First-principles data

According to HSE06-D3(BJ)//r2SCAN+rVV10, the ligand transfer F* + Ga(CH3)3 → CH3* + GaF(CH3)2, which hands CH3 to a top Sn atom (originally bonded to 6 F) on SnF4(001) surface (lateral cell area of 1.65 nm²) (remark: r2SCAN+rVV10 missed its lab check on barriers; a more strongly bound state lies off this path) has an overall energy barrier, desorption included (largest energy rise from any state to any later state) of 0.88 eV.
At the LAK on r2SCAN geometries level, an O atom (bonded to 3 In and 1 Ga; 3.06 Å from the defect) at an O vacancy holding one H (charge +1; as H on metal; the missing O was bonded to 1 In, 1 Ga and 2 Zn; nearest metals In at 2.0 Å, Zn at 2.1 Å, Zn at 2.3 Å, Ga at 2.5 Å and In at 3.6 Å) in a-InGaZnO (In:Ga:Zn = 3:2:1) (remark: such values missed their lab check; a learned potential made the glass; includes a lasting rearrangement of the glass) shows an electric quadrupole coupling constant C_Q of the O-17 nucleus of 2.86 MHz.